## monoclinic SnPt3S4Se4 [Cm, No. 8]
HSE06+D3(BJ) results
theoretical Eg^dir: 0.913 eV

## Sr2Ru3O8 [C2/m], neutral Ru vacancy (site 1 of 2), 26-atom cell, from the pure elements
DFT-PBEsol results
remark: doubtful
formation energy: 2.23 eV

## CoNi5 [P4/mmm]
DFT-PBEsol results
density of electronic states g(E) within roughly 0.2 eV on either side of the Fermi level: 1.352 states/eV per atom
spin polarization near EF: -75.59 %
maximum spin magnetic moment on a single atom: 1.719 μB

## tetragonal ScPd5Zn4 [P4/mmm, No. 123]
DFT-HSE06 results
remark: doubtful: it includes the strain energy of another functional's geometry
formation energy per atom: -0.78 eV/atom

## half-Heusler ZrIrAs, neutral As vacancy defect, 48-atom cell, from the pure elements
DFT-r2SCAN results
formation energy: 5.00 eV

## Ca6AuSb2, (10-10) film, about 14 Å thick (on the ordered crystal's own axes), with Ba for the outermost Ca
DFT-r2SCAN results
vacuum work function: 1.82 eV

## cubic ZrAuGa [F-43m, No. 216]
DFT-PBEsol results
theoretical VBM–CBM gap: 0.62 eV

## monoclinic Pd5S2 (001) surface [C2/c, No. 15], 13.4 Å film
HSEsol results
remark: doubtful: it includes the strain energy of another functional's geometry
surface energy per unit area: 0.92 J/m^2